Computed values

| crystal | symmetry | case | theory | remark | result |
|---|---|---|---|---|---|
| LuHI | R-3m | - | BEEF-vdW | doubtful: the average over energy may be far from the value at the Fermi level itself, and can even change the other way | DOS near E_F (about ±0.2 eV) 0.342 states/eV per atom |
| Heusler GaCo2Ta | - | under biaxial strain of -3.6% in the (001) plane | r2SCAN meta-GGA | - | DOS near E_F (about ±0.2 eV) 0.193 states/eV per atom; Fermi-surface average of v_F 4.725 10⁵ m/s; spin polarization ratio near the Fermi energy 99.65 %; highest spin moment of any atom 1.130 μB; ΔE vs. the undeformed cell 30.75 meV per atom; avg. in-plane stress (+ = tension) -10.52 GPa |
| ZnTi3 | I4/mmm | - | DFT (PBEsol) | - | DOS near E_F (about ±0.2 eV) 0.940 states/eV per atom; Fermi-surface average of v_F 2.109 10⁵ m/s; intraband plasma frequency ω_p (isotropic average) 2.710 eV; ab-plane unscreened plasma frequency 2.775 eV; unscreened plasma frequency along c 2.574 eV; bulk resistivity × MFP, directional mean 17.32 10⁻¹⁶ Ω m² |
| CuAuSrGe2 | I-4m2 | - | revTPSS | - | DOS near E_F (about ±0.2 eV) 0.306 states/eV per atom |
| Co2YGe2 | I4/mmm | under biaxial strain of +3% in the (001) plane | AM05 | - | DOS near E_F (about ±0.2 eV) 0.950 states/eV per atom; ΔE vs. the undeformed cell 17.06 meV per atom; avg. in-plane stress (+ = tension) 5.581 GPa |
| BaCrNiAs2 | I-4m2 | +3.6% biaxial strain in the (100) plane, other dimensions held | r²SCAN+rVV10 | doubtful | DOS near E_F (about ±0.2 eV) 0.377 states/eV per atom; spin polarization ratio near the Fermi energy 96.11 %; highest spin moment of any atom 2.974 μB; ΔE vs. the undeformed cell 25.42 meV per atom; avg. in-plane stress (+ = tension) 5.020 GPa |
| hcp Ag | P63/mmc | +2% biaxial strain in the (11-20) plane, other dimensions held | DFT-LDA | - | DOS near E_F (about ±0.2 eV) 0.275 states/eV per atom; Fermi-surface average of v_F 13.76 10⁵ m/s; ΔE vs. the undeformed cell 11.39 meV per atom; avg. in-plane stress (+ = tension) 5.363 GPa |
| Ta3In | Pm-3n | at 6 GPa | SG4 | - | DOS near E_F (about ±0.2 eV) 1.436 states/eV per atom |